First-principles data

At the PET-OMat-S (machine-learned potential) level, Cr3NiP4 (P-1) (remark: not the ground state) shows an isotropic aggregate VS of 4.199 km s⁻¹ and a Debye temperature from elastic constants of 598.5 K.
According to r2SCAN meta-GGA, RbHg2InTe4 (I222) has an isotropic aggregate VS of 1.153 km s⁻¹ and a Debye temperature from elastic constants of 111.8 K.
According to HSE06 hybrid DFT, LaY4 (Cmmm) has an isotropic aggregate VS of 2.229 km s⁻¹ and a Debye temperature from elastic constants of 225.3 K.
According to PET-MAD-S 1.6+D3(BJ) (machine-learned potential), SrLaAsSe (C2) has an isotropic aggregate VS of 2.586 km s⁻¹ and a Debye temperature from elastic constants of 274.9 K.
According to DFT (PBEsol), Tl4CdHgSi2Se8 (P-42m) has an isotropic aggregate VS of 1.272 km s⁻¹ and a Debye temperature from elastic constants of 143.1 K.
According to BEEF-vdW, ordered Cd0.8Zn0.2S (I-4m2) has an isotropic aggregate VS of 2.026 km s⁻¹ and a Debye temperature from elastic constants of 230.9 K.
According to DFT (PBEsol), Fe3Co4Si (I4/mmm) has an isotropic aggregate VS of 3.336 km s⁻¹ and a Debye temperature from elastic constants of 503.1 K.
At the PET-OMat-S (machine-learned potential) level, Lu2Co3NiSi4 (Ibam) (ordered Ibam structure with 50% unlike-atom pairs) shows an isotropic aggregate VS of 3.205 km s⁻¹ and a Debye temperature from elastic constants of 437.2 K.
At the DFT (PBEsol) level, TiCo4Ge3 (I4/mmm) shows an isotropic aggregate VS of 1.858 km s⁻¹ and a Debye temperature from elastic constants of 275.1 K.
At the HSE06 hybrid DFT level, PdIn (C2/m) shows an isotropic aggregate VS of 2.115 km s⁻¹ and a Debye temperature from elastic constants of 265.9 K.
At the r2SCAN meta-GGA level, CrNi5Cu2 (I4/mmm) shows an isotropic aggregate VS of 3.194 km s⁻¹ and a Debye temperature from elastic constants of 478.2 K.
At the SevenNet-0 (machine-learned potential) level, Rb2PdPtO4 (C2) (atomic ordering with C2 symmetry) shows an isotropic aggregate VS of 1.517 km s⁻¹ and a Debye temperature from elastic constants of 179.3 K.